Li2SrPuCl8 in P-1, No. 2; r2SCAN+U; mean atoms-in-molecules (AIM) charge on Li: 0.92 e; mean atoms-in-molecules (AIM) charge on Sr: 1.65 e; mean atoms-in-molecules (AIM) charge on Pu: 2.31 e; mean atoms-in-molecules (AIM) charge on Cl: -0.72 e